{"compound": "TiSnS3Se", "system": "neutral vacant selenium site (next to 2 Sn and 1 Ti) in a sheet, 36-atom cell, from the pure elements", "method": "GAM", "remark": "doubtful: it includes the strain energy of another functional's geometry", "E_form [eV]": 0.26}
{"compound": "tetragonal Nb5Ge2Sb", "space_group": "I4/mcm", "method": "DFT-r2SCAN", "electronic DOS in a window of about ±0.4 eV centered on the Fermi energy [states/eV per atom]": 0.535}